O vacancy near the Al2O3/cation-terminated In0.5Ga0.5As(001) interface, 1.0 Å into the amorphous Al2O3 from interface 1, the upper cation-terminated (001) face of In0.5Ga0.5As against Al2O3, total charge +2, reaction: H in the O vacancy + H on a nearby anion → the vacancy + H2; DFT-HSE06 (remark: one path at one site in one model; not checked against measurements); forward reaction barrier 0.73 eV; reverse barrier 0.32 eV; reaction energy 0.41 eV
an O vacancy near the interface of amorphous ZrO2 on amorphous Al2O3, 1.9 Å into the amorphous Al2O3 from interface 1, total charge +2, reaction: H in the O vacancy + H on a nearby anion → the vacancy + H2; DFT-r2SCAN (remark: one path at one site in one model; an end point may not be fully relaxed; the reactants have a lower arrangement; not checked against measurements); forward reaction barrier 0.15 eV
an O vacancy near the interface of HfSiO4 on Si(001), 0.9 Å into the amorphous HfSiO4 from interface 1, the upper (001) face of Si against HfSiO4, total charge +1, reaction: among the atoms of Si-H-Si, a step that breaks Si-H and forms Si-Si, O-Hf and O-H; HISS (remark: one path at one site in one model; a more direct path may be much lower; not checked against measurements); forward reaction barrier 1.62 eV; reverse barrier 1.75 eV
unbroken Si-O bond near the interface between amorphous SiO2 and β-Ga2O3(-201), 1.7 Å into the amorphous SiO2 from interface 1, total charge 0, reaction: Si-O + HF → Si-F + H-O; RPBE (remark: one path at one site in one model; the bonds that change differ from those named; an end point may not be fully relaxed; the top is that of the reactants' approach, before the bond breaks; the reactants have a lower arrangement; not checked against measurements); forward reaction barrier 0.84 eV
SiO2/Si0.75Ge0.25(001) strained to Si, Si dangling bond (backed by two Si and one Ge, a model of the Pb1 centre) near the interface, 1.0 Å into the Si0.75Ge0.25 from interface 1, total charge -1, reaction: Si-H → H in one of that atom's back bonds; DFT-HSE06 (remark: one path at one site in one model; a carrier stays in the bands, so the reacting atoms have another charge; this method missed its lab check); forward reaction barrier 1.97 eV; reverse barrier 0.05 eV; reaction energy 1.91 eV
unbroken Si-O bond near the SiO2-on-Si(001) interface, 0.7 Å into the amorphous SiO2 from interface 1, total charge 0, reaction: Si-O + NH3 → Si-NH2 + H-O; HISS (remark: one path at one site in one model; the bonds that change differ from those named; not checked against measurements); forward reaction barrier 2.54 eV; reverse barrier 0.69 eV; reaction energy 1.85 eV
O vacancy near the interface of monoclinic HfO2(001) on amorphous SiO2, 2.2 Å into the amorphous SiO2 from interface 1, total charge 0, reaction: among the atoms of Si-Si + HCl, a step that breaks Si-Si and Cl-H and forms Hf-Cl, Hf-O, Si-Cl, Si-O and Si-H; HISS (remark: one path at one site in one model; a more direct path may be much lower; HSE06 and r2SCAN have different tops; not checked against measurements); forward reaction barrier 1.07 eV; reverse barrier 3.56 eV
an O vacancy near the interface of amorphous Al2O3 on SnO(001), 7.6 Å into the SnO from interface 1, total charge 0, reaction: the O vacancy + H2 → 2 H on its cations; r2SCAN+rVV10 (remark: one path at one site in one model; not checked against measurements); forward reaction barrier 0.25 eV; reverse barrier 1.01 eV; reaction energy -0.76 eV